crystal	space group	case	functional	ionisation energy [eV]
W2S3Se	P2_1/m	two-dimensional crystal, number of layers: 2	rev-vdW-DF2	5.13